DFT results

1. cubic AsB: BEEF-vdW TO phonon frequency at Γ 676 cm⁻¹ [experiment: zone-centre TO phonon 695 cm⁻¹ (zinc blende, Raman scattering)]
2. rock-salt BaO [Fm-3m]: rVV10 TO phonon frequency at Γ 114 cm⁻¹ [experiment: zone-centre TO phonon 146 cm⁻¹]
3. CdO [Fm-3m, no. 225]: rev-vdW-DF2 TO phonon frequency at Γ 250 cm⁻¹ [experiment: zone-centre TO phonon 270 cm⁻¹ (cubic)]
4. NiWO4 [P2/c]: RPBE (remark: the highest polar mode's) TO phonon frequency at Γ 791 cm⁻¹
5. B1 ClLi: r2SCAN+D4 TO phonon frequency at Γ 200 cm⁻¹ [experiment: zone-centre TO phonon 191 cm⁻¹ (infrared reflectivity oscillator fit)]
6. zinc-blende AlP [F-43m, no. 216]: BEEF-vdW TO phonon frequency at Γ 430 cm⁻¹ [experiment: zone-centre TO phonon 440 cm⁻¹ (zincblende)]
7. 1T-S2Zr: r2SCAN0 (remark: the highest polar mode's) TO phonon frequency at Γ 344 cm⁻¹
8. wurtzite AlN [P6_3mc, no. 186]: revPBE+D3 (remark: the highest polar mode's) TO phonon frequency at Γ 680 cm⁻¹ [experiment: zone-centre TO phonon 668 cm⁻¹ (wurtzite, E1, Raman)]
9. NaCl-type SYb: vdW-DF3-opt2 TO phonon frequency at Γ 233 cm⁻¹ [experiment: zone-centre TO phonon 195 cm⁻¹ (300 K)]
10. spinel Cr2O4Zn: revPBE (remark: the highest polar mode's) TO phonon frequency at Γ 556 cm⁻¹
11. gamma-CuI: RPBE TO phonon frequency at Γ 104 cm⁻¹ [experiment: zone-centre TO phonon 16.5 meV]
12. zinc-blende InSb [F-43m, no. 216]: PBE0 TO phonon frequency at Γ 179 cm⁻¹ [experiment: zone-centre TO phonon 179 cm⁻¹ (300 K)]